DFT results

At the r2SCAN level, P on the O site (site 4 of 8) in Hf3O8Ti in No. 6 (substitution level 1/32) shows a net spin magnetization integrated over the cell of 1 Bohr magnetons and a largest local magnetic moment (spin contribution) of 0.355 Bohr magnetons.

At the optB88-vdW level, a neutral Cu vacancy in Cu2MgPtSc4 in No. 166 (32-atom cell, chemical potentials of the pure elements) (remark: doubtful: it includes the strain energy of another functional's geometry) shows a formation energy E_f of 1.36 eV.

According to optB88-vdW, a Se4VZr(100) slab in No. 4 (11.1 Å thick layer) (remark: doubtful: the cells may differ in a second way, such as a distortion that only some of them made, so their differences needn't come from the stated change) has a work function φ of 5.42 eV.

According to HSE06, a (100) film of NbPd8 (around 8 Å thick, {110} surface in the parent cubic setting) has an electronic DOS in a window of about ±0.2 eV centered on the Fermi energy of 0.608 states/eV per atom.

According to r2SCAN, Cd2Mg2Se3Te5Zn4 in No. 6 has a conduction-band effective mass of 0.14 m_0.

According to PBEsol, AgBi2Cu3O6 in No. 14 has an incompressibility of 115 GPa.

At the HSE06 level, a neutral B vacancy (site 1 of 2) in As5B2Ga4Sb in No. 156 (36-atom host supercell) (remark: doubtful) shows a net spin magnetization integrated over the cell of 0.500 Bohr magnetons and a largest local magnetic moment (spin contribution) of 0.078 Bohr magnetons.

At the r2SCAN level, a MgPbSe2(11-20) slab in No. 160 (6.0 Å thick layer) shows a calculated energy band gap of 1.95 eV.